Computed values

[DFT (PBEsol)] Fe2Ga8AlIn in I4/m (remark: doubtful: the cell and its end members may not have kept one structure): ΔH_mix relative to FeGa4Al (I4/mcm) and FeGa4In (I4/mcm) = 5.553 meV per atom